Calculated properties

triclinic Hf1 O12 Sn3 Zn4 (space group #2) by MACE-MPA-0 (machine-learned potential) (remark: doubtful: the cell and its end members may not have kept one structure) → energy of mixing from ZnHfO3 and ZnSnO3 in the Pnma structure 0.033 meV/atom